Relaxed structures from a DFT study of the etch step (*O)3Si(CH3) + HF(g) + HF(g) → (*O)3SiF + CH4(g) + HF(g) (HF replacing CH3, with a second HF as the proton's relay) on α-cristobalite SiO2(101) with 4.9 Si-CH3 per nm²

They can include metastable forms, forms that only their symmetry keeps from distorting, and reference structures, such as a clean host or a free molecule. Many lattices were held, and may come from another functional. Learned potentials proposed many of the starting structures, and made any amorphous part.

A slab (8 C, 2 F, 34 H, 56 O and 32 Si atoms), relaxed in r2SCAN+rVV10 with the first 40 atoms held:
132
Lattice="12.8567 0 0 -2.0524 12.6918 0 0 0 25" pbc="T T F"
H 7.08 2.814 6
H 3.353 5.987 6
H -0.375 9.16 6
H 8.755 12.333 6
H 1.73 0.184 6.474
H 10.859 3.357 6.474
H 7.132 6.53 6.474
H 3.405 9.703 6.474
O 5.86 1.102 7.332
O 2.133 4.275 7.332
O 11.262 7.448 7.332
O 7.535 10.621 7.332
Si 6.589 2.542 7.355
Si 2.862 5.715 7.355
Si -0.866 8.888 7.355
Si 8.264 12.061 7.355
Si 2.254 0.295 7.843
O 9.267 0.518 7.774
Si 11.383 3.467 7.843
O 5.539 3.691 7.774
Si 7.656 6.64 7.843
O 1.812 6.864 7.774
Si 3.929 9.813 7.843
O 10.941 10.037 7.774
O 0 2.816 7.898
O 9.129 5.989 7.898
O 5.402 9.162 7.898
O 1.675 12.335 7.898
Si 5.232 0.017 8.345
O 2.383 1.84 8.29
Si 1.505 3.19 8.345
O 11.512 5.013 8.29
Si 10.634 6.363 8.345
O 7.785 8.186 8.29
Si 6.907 9.536 8.345
O 4.058 11.358 8.29
O 7.806 2.577 8.414
O 4.078 5.75 8.414
O 0.351 8.923 8.414
O 9.481 12.096 8.414
Si 9.102 1.721 8.841
Si 5.376 4.893 8.841
Si 1.648 8.066 8.842
Si 10.779 11.239 8.841
O 10.409 2.67 8.87
O 6.681 5.846 8.866
O 2.954 9.02 8.866
O -0.773 12.192 8.867
O 5.27 0.644 9.836
O 1.553 3.807 9.841
O 10.677 6.983 9.84
O 6.97 10.148 9.84
O 8.887 1.127 10.333
O 5.164 4.287 10.317
O 1.435 7.474 10.324
O 10.564 10.638 10.32
Si 4.747 0.389 11.341
Si 1.019 3.545 11.342
Si 10.149 6.716 11.343
Si 6.442 9.898 11.342
O 0.254 2.122 11.36
O 9.395 5.289 11.365
O 5.652 8.496 11.396
O 1.962 11.645 11.389
O 5.437 11.106 11.724
O 11.009 0.609 11.843
Si 9.562 1.307 11.782
O 3.721 1.552 11.775
O 7.277 3.771 11.819
Si 5.815 4.46 11.784
O -0.012 4.716 11.756
O 3.556 6.947 11.812
Si 2.091 7.629 11.792
O 9.116 7.882 11.772
O -0.16 10.124 11.801
Si -1.628 10.797 11.782
O 9.687 2.844 12.249
O 5.985 6.02 12.181
O 2.252 9.181 12.225
O -1.478 12.352 12.204
O 5.988 0.441 12.385
Si 12.513 0.992 12.356
O 2.223 3.571 12.423
Si 8.754 4.181 12.362
O 11.364 6.753 12.412
Si 5.041 7.333 12.35
O 7.651 9.935 12.417
Si 1.32 10.51 12.355
O 4.836 3.74 12.839
O 1.123 6.881 12.844
O 10.269 10.048 12.84
Si 5.212 12.251 12.841
O 8.592 0.553 12.881
Si 3.553 2.746 12.873
Si -0.175 5.905 12.855
Si 8.966 9.08 12.862
C 12.462 1.547 14.11
C 8.654 4.776 14.1
C 4.958 7.843 14.119
C 1.214 11.068 14.109
H 7.865 5.529 14.17
H 0.362 11.744 14.226
H 8.977 0.986 14.296
H 11.658 2.274 14.254
H 4.106 8.51 14.277
H 0.541 2.015 14.425
H 9.583 5.231 14.449
H 2.107 11.601 14.446
H 5.857 8.364 14.457
H 4.25 10.79 14.542
C 5.01 11.575 14.535
C 3.413 2.115 14.591
C -0.348 5.26 14.569
C 8.793 8.462 14.585
H 2.665 1.327 14.695
H 11.691 4.543 14.664
H 7.975 7.75 14.699
H 12.261 0.702 14.775
H 8.39 3.96 14.778
H 4.815 6.964 14.755
H 1.055 10.214 14.774
H 4.381 1.717 14.911
H 0.575 4.756 14.868
H 9.717 7.962 14.892
H 5.946 11.134 14.891
F 9.171 1.301 15.197
H 4.704 12.351 15.242
H 3.155 2.926 15.278
H -0.526 6.077 15.274
H 8.621 9.295 15.273
H 7.724 1.819 15.691
F 6.828 2.087 15.816

A slab (8 C, 2 F, 34 H, 56 O and 32 Si atoms), relaxed in r2SCAN+rVV10 with the first 40 atoms held:
132
Lattice="12.8567 0 0 -2.0524 12.6918 0 0 0 25" pbc="T T F"
H 7.08 2.814 6
H 3.353 5.987 6
H -0.375 9.16 6
H 8.755 12.333 6
H 1.73 0.184 6.474
H 10.859 3.357 6.474
H 7.132 6.53 6.474
H 3.405 9.703 6.474
O 5.86 1.102 7.332
O 2.133 4.275 7.332
O 11.262 7.448 7.332
O 7.535 10.621 7.332
Si 6.589 2.542 7.355
Si 2.862 5.715 7.355
Si -0.866 8.888 7.355
Si 8.264 12.061 7.355
Si 2.254 0.295 7.843
O 9.267 0.518 7.774
Si 11.383 3.467 7.843
O 5.539 3.691 7.774
Si 7.656 6.64 7.843
O 1.812 6.864 7.774
Si 3.929 9.813 7.843
O 10.941 10.037 7.774
O 0 2.816 7.898
O 9.129 5.989 7.898
O 5.402 9.162 7.898
O 1.675 12.335 7.898
Si 5.232 0.017 8.345
O 2.383 1.84 8.29
Si 1.505 3.19 8.345
O 11.512 5.013 8.29
Si 10.634 6.363 8.345
O 7.785 8.186 8.29
Si 6.907 9.536 8.345
O 4.058 11.358 8.29
O 7.806 2.577 8.414
O 4.078 5.75 8.414
O 0.351 8.923 8.414
O 9.481 12.096 8.414
Si 9.104 1.722 8.837
Si 5.376 4.894 8.843
Si 1.648 8.065 8.841
Si 10.779 11.238 8.845
O 10.41 2.673 8.869
O 6.682 5.845 8.867
O 2.953 9.02 8.867
O -0.773 12.193 8.866
O 5.271 0.628 9.847
O 1.544 3.799 9.844
O 10.671 6.978 9.843
O 6.963 10.162 9.836
O 8.884 1.125 10.319
O 5.163 4.303 10.327
O 1.432 7.449 10.314
O 10.577 10.641 10.328
Si 4.703 0.355 11.332
Si 1.011 3.539 11.347
Si 10.14 6.714 11.345
O 5.663 8.425 11.297
Si 6.421 9.846 11.319
O 0.261 2.111 11.388
O 9.392 5.282 11.373
O 1.9 11.625 11.351
O 5.361 11.007 11.733
O 11.005 0.592 11.81
Si 9.551 1.28 11.78
O 3.696 1.53 11.77
O 7.274 3.769 11.824
Si 5.81 4.451 11.799
O -0.022 4.707 11.762
O 3.548 6.925 11.816
Si 2.085 7.608 11.781
O 9.106 7.878 11.77
Si -1.649 10.793 11.808
O -0.19 10.103 11.867
O 9.683 2.822 12.238
O 2.247 9.166 12.183
O -1.487 12.346 12.234
O 5.959 5.999 12.251
Si 5.035 7.336 12.332
O 5.926 0.361 12.413
Si 12.489 0.979 12.367
O 2.229 3.582 12.415
Si 8.761 4.161 12.359
O 11.356 6.748 12.415
O 7.601 9.892 12.418
Si 1.313 10.485 12.354
Si 5.221 12.248 12.735
O 8.561 0.505 12.808
O 4.846 3.687 12.843
O 1.115 6.874 12.839
O 10.218 10.054 12.843
Si 3.538 2.729 12.863
Si -0.184 5.901 12.856
Si 8.933 9.066 12.874
C 4.967 8.018 14.04
C 12.366 1.53 14.118
C 8.675 4.728 14.11
H 4.234 8.83 14.08
C 1.336 11.026 14.112
H 11.552 2.254 14.219
H 7.829 5.409 14.234
F 5.105 11.678 14.231
H 0.654 11.865 14.271
H 9.576 5.257 14.429
H 5.924 8.426 14.371
H 2.336 11.332 14.434
H 0.422 2.004 14.485
C 3.364 2.089 14.577
C -0.354 5.259 14.572
C 8.767 8.431 14.588
H 2.524 1.4 14.682
H 11.694 4.532 14.667
H 7.98 7.68 14.683
H 12.13 0.678 14.763
H 8.522 3.878 14.782
H 4.658 7.253 14.759
H 1.011 10.204 14.757
H 4.274 1.557 14.871
H 0.575 4.767 14.874
H 9.708 7.973 14.904
H 6.789 11.672 14.995
H 3.218 2.913 15.282
H -0.543 6.076 15.274
H 8.541 9.256 15.269
F 7.66 11.645 15.323
H 4.853 9.681 16.676
H 6.52 10.165 17.071
H 6.047 8.452 17.153
C 5.712 9.476 17.315
H 5.427 9.603 18.36

A slab (8 C, 2 F, 34 H, 56 O and 32 Si atoms), relaxed in r2SCAN+rVV10 with the first 40 atoms held:
132
Lattice="12.8567 0 0 -2.0524 12.6918 0 0 0 25" pbc="T T F"
H 7.08 2.814 6
H 3.353 5.987 6
H -0.375 9.16 6
H 8.755 12.333 6
H 1.73 0.184 6.474
H 10.859 3.357 6.474
H 7.132 6.53 6.474
H 3.405 9.703 6.474
O 5.86 1.102 7.332
O 2.133 4.275 7.332
O 11.262 7.448 7.332
O 7.535 10.621 7.332
Si 6.589 2.542 7.355
Si 2.862 5.715 7.355
Si -0.866 8.888 7.355
Si 8.264 12.061 7.355
Si 2.254 0.295 7.843
O 9.267 0.518 7.774
Si 11.383 3.467 7.843
O 5.539 3.691 7.774
Si 7.656 6.64 7.843
O 1.812 6.864 7.774
Si 3.929 9.813 7.843
O 10.941 10.037 7.774
O 0 2.816 7.898
O 9.129 5.989 7.898
O 5.402 9.162 7.898
O 1.675 12.335 7.898
Si 5.232 0.017 8.345
O 2.383 1.84 8.29
Si 1.505 3.19 8.345
O 11.512 5.013 8.29
Si 10.634 6.363 8.345
O 7.785 8.186 8.29
Si 6.907 9.536 8.345
O 4.058 11.358 8.29
O 7.806 2.577 8.414
O 4.078 5.75 8.414
O 0.351 8.923 8.414
O 9.481 12.096 8.414
Si 9.103 1.721 8.838
Si 5.376 4.894 8.841
Si 1.649 8.067 8.842
Si 10.778 11.238 8.842
O 10.409 2.671 8.87
O 6.682 5.846 8.866
O 2.954 9.02 8.866
O -0.773 12.192 8.866
O 5.275 0.639 9.84
O 1.55 3.807 9.841
O 10.676 6.985 9.839
O 6.965 10.147 9.841
O 8.888 1.123 10.327
O 5.166 4.29 10.32
O 1.437 7.471 10.323
O 10.561 10.64 10.321
Si 4.734 0.389 11.338
Si 1.003 3.553 11.339
Si 10.133 6.739 11.34
Si 6.432 9.907 11.343
O 0.234 2.133 11.361
O 9.36 5.319 11.363
O 5.63 8.51 11.396
O 1.935 11.654 11.384
O -0.02 4.731 11.749
O 5.433 11.126 11.715
Si 9.558 1.321 11.775
O 3.715 1.566 11.756
O 7.268 3.777 11.845
Si 5.808 4.47 11.79
O 3.545 6.95 11.833
Si 2.082 7.635 11.794
O 9.112 7.916 11.758
O -0.176 10.123 11.813
Si -1.641 10.803 11.788
O 10.997 0.611 11.861
O 9.696 2.865 12.214
O 5.975 6.03 12.189
O 2.245 9.191 12.216
O -1.481 12.362 12.195
O 5.957 0.432 12.407
Si 12.505 0.997 12.363
O 2.209 3.579 12.422
Si 8.756 4.194 12.358
O 11.344 6.756 12.415
Si 5.033 7.346 12.359
O 7.631 9.942 12.425
Si 1.307 10.513 12.354
O 4.826 3.745 12.844
O 1.104 6.898 12.843
O 10.252 10.066 12.846
Si 5.207 12.264 12.838
O 8.558 0.603 12.871
Si 3.54 2.752 12.858
Si -0.19 5.916 12.852
Si 8.952 9.096 12.873
C 12.476 1.559 14.114
C 8.701 4.748 14.114
C 4.969 7.867 14.126
C 1.22 11.068 14.111
H 0.363 11.734 14.246
H 8.968 1 14.28
H 11.626 2.226 14.283
H 7.826 5.383 14.275
H 4.102 8.512 14.293
H 0.527 2.1 14.39
H 9.585 5.324 14.397
H 5.86 8.419 14.436
H 2.114 11.607 14.431
C 5.06 11.587 14.538
C 3.389 2.098 14.57
C -0.357 5.263 14.564
C 8.78 8.441 14.579
H 4.274 10.831 14.591
H 2.613 1.335 14.66
H 11.697 4.528 14.655
H 7.985 7.697 14.662
H 12.363 0.702 14.786
H 8.625 3.889 14.788
H 4.865 6.994 14.776
H 1.082 10.21 14.776
H 6.002 11.116 14.838
H 4.338 1.648 14.877
H 0.576 4.777 14.865
H 9.716 7.965 14.886
F 9.283 1.204 15.18
H 3.16 2.902 15.275
H -0.555 6.074 15.27
H 8.571 9.259 15.274
H 4.83 12.369 15.267
F 8.499 11.706 15.529
H 8.059 12.54 15.495

A slab (8 C, 2 F, 34 H, 56 O and 32 Si atoms), relaxed in r2SCAN+rVV10 with the first 40 atoms held:
132
Lattice="12.8567 0 0 -2.0524 12.6918 0 0 0 25" pbc="T T F"
H 7.08 2.814 6
H 3.353 5.987 6
H -0.375 9.16 6
H 8.755 12.333 6
H 1.73 0.184 6.474
H 10.859 3.357 6.474
H 7.132 6.53 6.474
H 3.405 9.703 6.474
O 5.86 1.102 7.332
O 2.133 4.275 7.332
O 11.262 7.448 7.332
O 7.535 10.621 7.332
Si 6.589 2.542 7.355
Si 2.862 5.715 7.355
Si -0.866 8.888 7.355
Si 8.264 12.061 7.355
Si 2.254 0.295 7.843
O 9.267 0.518 7.774
Si 11.383 3.467 7.843
O 5.539 3.691 7.774
Si 7.656 6.64 7.843
O 1.812 6.864 7.774
Si 3.929 9.813 7.843
O 10.941 10.037 7.774
O 0 2.816 7.898
O 9.129 5.989 7.898
O 5.402 9.162 7.898
O 1.675 12.335 7.898
Si 5.232 0.017 8.345
O 2.383 1.84 8.29
Si 1.505 3.19 8.345
O 11.512 5.013 8.29
Si 10.634 6.363 8.345
O 7.785 8.186 8.29
Si 6.907 9.536 8.345
O 4.058 11.358 8.29
O 7.806 2.577 8.414
O 4.078 5.75 8.414
O 0.351 8.923 8.414
O 9.481 12.096 8.414
Si 9.102 1.721 8.84
Si 5.376 4.893 8.842
Si 1.648 8.066 8.842
Si 10.779 11.238 8.841
O 10.409 2.67 8.871
O 6.681 5.846 8.866
O 2.954 9.02 8.866
O -0.773 12.192 8.867
O 5.273 0.644 9.836
O 1.551 3.804 9.842
O 10.676 6.985 9.84
O 6.968 10.148 9.84
O 8.887 1.126 10.332
O 5.164 4.291 10.319
O 1.437 7.473 10.325
O 10.565 10.639 10.321
Si 4.747 0.391 11.34
Si 1.023 3.548 11.346
Si 10.154 6.719 11.344
Si 6.444 9.901 11.344
O 0.257 2.126 11.378
O 9.409 5.287 11.367
O 5.658 8.497 11.404
O 1.96 11.649 11.388
O 5.439 11.107 11.726
O 11.01 0.606 11.839
Si 9.563 1.304 11.781
O 3.724 1.557 11.772
O 7.284 3.777 11.809
Si 5.82 4.462 11.785
O -0.005 4.723 11.757
O 3.559 6.949 11.811
Si 2.095 7.631 11.791
O 9.116 7.88 11.774
O -0.158 10.125 11.802
Si -1.625 10.796 11.783
O 9.691 2.84 12.247
O 5.987 6.022 12.186
O 2.257 9.185 12.22
O -1.478 12.351 12.209
O 5.986 0.439 12.387
Si 12.51 0.989 12.364
O 2.232 3.58 12.421
Si 8.761 4.179 12.36
O 11.37 6.76 12.412
Si 5.042 7.335 12.355
O 7.656 9.942 12.414
Si 1.323 10.511 12.355
O 4.848 3.735 12.842
O 1.129 6.888 12.847
O 10.274 10.044 12.842
Si 5.212 12.252 12.843
O 8.591 0.556 12.882
Si 3.559 2.748 12.872
Si -0.17 5.911 12.855
Si 8.967 9.081 12.862
C 12.444 1.532 14.122
C 8.651 4.765 14.098
H 7.95 5.603 14.143
C 4.953 7.842 14.126
C 1.22 11.062 14.111
H 0.372 11.742 14.234
H 8.948 1.024 14.301
H 11.617 2.232 14.271
H 4.072 8.469 14.292
H 0.508 2.028 14.438
H 2.117 11.587 14.447
H 9.609 5.102 14.499
H 5.829 8.407 14.452
H 4.274 10.772 14.541
C 5.015 11.575 14.538
C 3.406 2.11 14.586
C -0.342 5.262 14.567
C 8.781 8.463 14.583
H 2.646 1.332 14.678
H 8.262 3.976 14.747
H 11.716 4.523 14.654
H 7.923 7.8 14.701
H 12.273 0.676 14.781
H 4.859 6.959 14.766
H 1.06 10.203 14.769
H 4.367 1.698 14.908
H 0.592 4.781 14.871
H 9.676 7.906 14.876
H 5.959 11.156 14.899
F 9.123 1.355 15.198
H 4.687 12.345 15.242
H 3.153 2.92 15.278
H -0.545 6.072 15.274
H 8.665 9.299 15.279
H 7.66 1.848 15.676
F 6.758 2.096 15.794

A slab (8 C, 2 F, 34 H, 56 O and 32 Si atoms), relaxed in r2SCAN+rVV10 with the first 40 atoms held:
132
Lattice="12.8567 0 0 -2.0524 12.6918 0 0 0 25" pbc="T T F"
H 7.08 2.814 6
H 3.353 5.987 6
H -0.375 9.16 6
H 8.755 12.333 6
H 1.73 0.184 6.474
H 10.859 3.357 6.474
H 7.132 6.53 6.474
H 3.405 9.703 6.474
O 5.86 1.102 7.332
O 2.133 4.275 7.332
O 11.262 7.448 7.332
O 7.535 10.621 7.332
Si 6.589 2.542 7.355
Si 2.862 5.715 7.355
Si -0.866 8.888 7.355
Si 8.264 12.061 7.355
Si 2.254 0.295 7.843
O 9.267 0.518 7.774
Si 11.383 3.467 7.843
O 5.539 3.691 7.774
Si 7.656 6.64 7.843
O 1.812 6.864 7.774
Si 3.929 9.813 7.843
O 10.941 10.037 7.774
O 0 2.816 7.898
O 9.129 5.989 7.898
O 5.402 9.162 7.898
O 1.675 12.335 7.898
Si 5.232 0.017 8.345
O 2.383 1.84 8.29
Si 1.505 3.19 8.345
O 11.512 5.013 8.29
Si 10.634 6.363 8.345
O 7.785 8.186 8.29
Si 6.907 9.536 8.345
O 4.058 11.358 8.29
O 7.806 2.577 8.414
O 4.078 5.75 8.414
O 0.351 8.923 8.414
O 9.481 12.096 8.414
Si 9.102 1.721 8.839
Si 5.376 4.893 8.842
Si 1.649 8.066 8.842
Si 10.779 11.238 8.841
O 10.409 2.67 8.87
O 6.681 5.847 8.866
O 2.954 9.02 8.866
O -0.773 12.192 8.867
O 5.269 0.645 9.836
O 1.551 3.807 9.841
O 10.679 6.985 9.839
O 6.967 10.147 9.841
O 8.885 1.126 10.33
O 5.171 4.289 10.319
O 1.435 7.475 10.325
O 10.563 10.64 10.322
Si 4.737 0.397 11.338
Si 1.012 3.554 11.342
Si 10.142 6.727 11.339
Si 6.433 9.906 11.341
O 0.242 2.133 11.366
O 9.377 5.305 11.361
O 5.637 8.506 11.399
O 1.944 11.656 11.385
O -0.016 4.73 11.748
O 5.433 11.12 11.717
O 11.002 0.61 11.846
Si 9.557 1.314 11.779
O 3.716 1.566 11.768
O 7.273 3.777 11.842
Si 5.812 4.468 11.79
O 3.548 6.952 11.825
Si 2.085 7.636 11.795
O 9.116 7.902 11.758
O -0.17 10.127 11.815
Si -1.635 10.805 11.787
O 9.69 2.854 12.232
O 5.982 6.03 12.182
O 2.246 9.191 12.222
O -1.482 12.361 12.203
O 5.973 0.442 12.389
Si 12.505 0.998 12.359
O 2.213 3.58 12.425
Si 8.757 4.191 12.364
O 11.352 6.757 12.415
Si 5.035 7.341 12.356
O 7.638 9.941 12.421
Si 1.314 10.518 12.357
O 4.825 3.752 12.842
O 1.111 6.896 12.846
O 10.254 10.065 12.845
Si 5.205 12.261 12.838
O 8.579 0.573 12.879
Si 3.546 2.755 12.871
Si -0.183 5.913 12.853
Si 8.957 9.088 12.859
C 12.45 1.549 14.114
C 8.702 4.773 14.11
C 4.962 7.851 14.126
C 1.222 11.082 14.11
H 0.373 11.76 14.232
H 8.931 1.036 14.291
H 11.637 2.264 14.262
H 7.819 5.401 14.26
H 4.095 8.497 14.293
H 0.523 2.029 14.429
H 9.581 5.364 14.379
H 5.851 8.396 14.449
H 2.119 11.614 14.435
H 4.266 10.782 14.537
C 5.013 11.579 14.531
C 3.4 2.115 14.586
C -0.356 5.257 14.562
C 8.779 8.447 14.573
H 2.647 1.332 14.682
H 11.679 4.545 14.654
H 7.975 7.715 14.661
H 12.263 0.699 14.777
H 8.63 3.932 14.802
H 4.849 6.972 14.767
H 1.068 10.231 14.779
H 4.365 1.712 14.907
H 0.565 4.746 14.857
H 9.708 7.962 14.885
H 5.956 11.153 14.886
F 9.1 1.369 15.19
H 4.695 12.35 15.239
H 3.143 2.924 15.276
H -0.529 6.07 15.274
H 8.577 9.264 15.272
H 7.631 1.875 15.655
F 6.728 2.119 15.776

A slab (7 C, 1 F, 29 H, 56 O and 32 Si atoms), relaxed in r2SCAN+rVV10 with the first 40 atoms held:
125
Lattice="12.8567 0 0 -2.0524 12.6918 0 0 0 25" pbc="T T F"
H 7.08 2.814 6
H 3.353 5.987 6
H -0.375 9.16 6
H 8.755 12.333 6
H 1.73 0.184 6.474
H 10.859 3.357 6.474
H 7.132 6.53 6.474
H 3.405 9.703 6.474
O 5.86 1.102 7.332
O 2.133 4.275 7.332
O 11.262 7.448 7.332
O 7.535 10.621 7.332
Si 6.589 2.542 7.355
Si 2.862 5.715 7.355
Si -0.866 8.888 7.355
Si 8.264 12.061 7.355
Si 2.254 0.295 7.843
O 9.267 0.518 7.774
Si 11.383 3.467 7.843
O 5.539 3.691 7.774
Si 7.656 6.64 7.843
O 1.812 6.864 7.774
Si 3.929 9.813 7.843
O 10.941 10.037 7.774
O 0 2.816 7.898
O 9.129 5.989 7.898
O 5.402 9.162 7.898
O 1.675 12.335 7.898
Si 5.232 0.017 8.345
O 2.383 1.84 8.29
Si 1.505 3.19 8.345
O 11.512 5.013 8.29
Si 10.634 6.363 8.345
O 7.785 8.186 8.29
Si 6.907 9.536 8.345
O 4.058 11.358 8.29
O 7.806 2.577 8.414
O 4.078 5.75 8.414
O 0.351 8.923 8.414
O 9.481 12.096 8.414
Si 9.103 1.72 8.842
Si 5.376 4.894 8.843
Si 1.649 8.065 8.84
Si 10.78 11.239 8.843
O 10.409 2.671 8.868
O 6.683 5.846 8.867
O 2.954 9.02 8.867
O -0.773 12.193 8.867
O 5.268 0.64 9.838
O 1.547 3.804 9.843
O 10.676 6.974 9.844
O 6.956 10.162 9.837
O 8.884 1.122 10.325
O 5.161 4.307 10.328
O 1.434 7.45 10.313
O 10.578 10.643 10.326
Si 4.719 0.369 11.33
Si 1.011 3.541 11.342
Si 10.144 6.705 11.343
O 5.666 8.433 11.316
Si 6.418 9.859 11.326
O 0.255 2.115 11.372
O 9.399 5.273 11.376
O 1.921 11.634 11.358
O 5.364 11.016 11.748
O 11.001 0.591 11.823
Si 9.539 1.269 11.793
O 3.697 1.535 11.764
O 7.27 3.773 11.829
Si 5.807 4.456 11.801
O -0.02 4.711 11.761
O 3.55 6.93 11.821
Si 2.088 7.614 11.78
O 9.107 7.87 11.763
Si -1.641 10.797 11.803
O -0.178 10.117 11.859
O 2.25 9.172 12.179
O -1.489 12.35 12.235
O 9.673 2.813 12.25
O 5.959 6.003 12.256
Si 5.035 7.341 12.343
O 5.951 0.399 12.39
Si 12.489 0.986 12.356
O 2.222 3.578 12.417
Si 8.758 4.156 12.363
O 11.356 6.748 12.416
O 7.616 9.901 12.41
Si 1.325 10.496 12.353
O 8.57 0.488 12.832
O 4.838 3.697 12.843
O 1.116 6.881 12.838
O 10.23 10.05 12.839
Si 5.212 12.245 12.772
Si 3.537 2.729 12.86
Si -0.181 5.904 12.855
Si 8.941 9.065 12.856
C 12.39 1.555 14.106
C 8.677 4.73 14.112
C 4.962 8.008 14.057
H 4.235 8.825 14.104
C 1.34 11.031 14.113
H 11.573 2.274 14.211
H 7.829 5.408 14.238
F 4.995 11.677 14.235
H 0.66 11.872 14.268
H 9.578 5.263 14.426
H 5.921 8.409 14.392
H 2.34 11.331 14.44
H 0.449 2.04 14.451
C 3.367 2.088 14.575
C -0.352 5.265 14.572
C 8.776 8.429 14.573
H 2.529 1.396 14.678
H 11.697 4.537 14.667
H 7.996 7.672 14.663
H 12.179 0.709 14.767
H 8.529 3.881 14.785
H 4.649 7.234 14.764
H 1.01 10.208 14.754
H 4.278 1.557 14.865
H 0.578 4.777 14.877
H 9.721 7.977 14.888
H 3.219 2.911 15.28
H -0.546 6.084 15.271
H 8.544 9.244 15.264
